First-principles data

At the PBEsol level, Mg grain-boundary diffusion in fcc Rh along the Σ5 (310)[001] symmetric tilt boundary (remark: the same calculation in r2SCAN missed its lab check) shows a Q along [1-30] (formation + migration) of 2.03 eV.